Calculated properties

## CoGe3 [P42/mnm]
WC results
density of electronic states g(E) within roughly 0.4 eV on either side of the Fermi level: 0.527 states/eV per atom

## HfW2ZrSi4 [Pmm2, No. 25], at 4 GPa
WC results
calculated band gap: 0.0 eV

## Mo4STe7 [P3m1, No. 156]
LDA results
remark: doubtful: it includes the strain energy of another functional's geometry
ΔEf: -0.3 eV per atom

## FeCr5Se3Te3 [P3m1, No. 156], -1% (0001) biaxial strain
PBEsol results
density of electronic states g(E) within roughly 0.4 eV on either side of the Fermi level: 0.745 states/eV per atom
electron spin polarization in an energy window around EF: 19.71 %
largest single-site spin moment (m_max): 3.167 μ_B
E_strain: 1.443 meV/atom
mean in-plane stress σ∥ (positive = tensile): -1.158 GPa

## VHfSe4, free-standing 2D crystal
PBE results
remark: doubtful
vacuum work function: 5.2 eV

## IrNiCl6 [C2, No. 5]
LDA results
remark: doubtful: it includes the strain energy of another functional's geometry
ΔEf: -0.7 eV per atom

## PdSe2O5 [C2/c, No. 15], -2% (010) biaxial strain
HSE06@PBE results
calculated band gap: 2.4 eV

## Al2AsBi [P3m1, No. 156], in the unit cell of Al2AsSb
PET-MAD-S 1.6 (machine-learned potential) results
K0: 65 GPa